Calculated properties

Ag₄S₃Sr₂Te (space group No. 38)
functional: BEEF-vdW
atomic volume: 24 Å³ per atom

CrIr2Zn (space group P4/mmm), neutral Ir vacancy, 32-atom cell
functional: DFT-PBEsol
density of states within about 0.4 eV of the Fermi energy: 0.760 states/eV per atom